Computed values

DFT-r2SCAN predicts that tetragonal Zr2FeIn(110) surface in P4/mmm, #123 (4.4 Å film) has a spin polarization P close to the Fermi level of 12.15 %.

v2-sregTM gives MoBiO4 in Pnc2 a spin polarization P close to the Fermi level of 78.38 % and a highest spin magnetic moment among all atomic sites of 0.775 Bohr magnetons.

DFT-HSE06 gives a Co dopant on an Al site (Co_Al) (site 2 of 2) in D022 vanadium trialuminide (1 in 27) a spin polarization P close to the Fermi level of -69.24 %, a net spin magnetic moment per cell of 4.434 Bohr magnetons and a highest spin magnetic moment among all atomic sites of 1.722 Bohr magnetons.

DFT-HSE06 gives monoclinic CoCu5Al4(010) surface in C2/m, #12 (5.9 Å film) (remark: doubtful) a spin polarization P close to the Fermi level of -10.93 %.

r²SCAN+D3(BJ)-ATM gives a neutral vacancy on the Pt sublattice (V_Pt) (next to 3 Se and 3 Te) in trigonal TiPt2Se3Te3 in P3m1, #156 (36-atom cell) a spin polarization P close to the Fermi level of 22.36 % and a net spin magnetic moment per cell of 0.952 Bohr magnetons.

DFT-PBEsol predicts that a Fe dopant on a Ru site (Fe_Ru) in hexagonal BaRuO3 (barium ruthenium trioxide) in P6_3mc, #186 (25% Fe) has a spin polarization P close to the Fermi level of -3.27 %, a net spin magnetic moment per cell of 1.139 Bohr magnetons and a highest spin magnetic moment among all atomic sites of 1.305 Bohr magnetons.

DFT-HSE06 gives the (110) surface of Mg3Sc4Rh in P4/mmm (9.2 Å film) (remark: doubtful) a spin polarization P close to the Fermi level of 11.95 %.

HISS gives rhombohedral Ag3CuCo2Sn2 in R-3m, #166 (remark: doubtful) a spin polarization P close to the Fermi level of -13.67 % and a highest spin magnetic moment among all atomic sites of 1.899 Bohr magnetons.